[G₀W₀@r2SCAN] ScInO3 (space group R-3): minimum direct G0W0 band gap (r2SCAN starting point) = 5.48 eV, direct QP gap minus fundamental QP gap (G_0W_0 from r2SCAN) = 0.21 eV
[G₀W₀@r2SCAN] dithulium trisulfide (space group Pnma) (remark: 4f levels left out): minimum direct G0W0 band gap (r2SCAN starting point) = 1.84 eV, direct QP gap minus fundamental QP gap (G_0W_0 from r2SCAN) = 0.00 eV
[G₀W₀@r2SCAN] TiGeNOF9 (space group P213), start: r²SCAN: minimum direct G0W0 band gap (r2SCAN starting point) = 7.76 eV, direct QP gap minus fundamental QP gap (G_0W_0 from r2SCAN) = 0.02 eV
[G₀W₀@r2SCAN] Cu2RhIrRe2S8 (space group I-42m), start: r²SCAN: minimum direct G0W0 band gap (r2SCAN starting point) = 0.97 eV, direct QP gap minus fundamental QP gap (G_0W_0 from r2SCAN) = 0.12 eV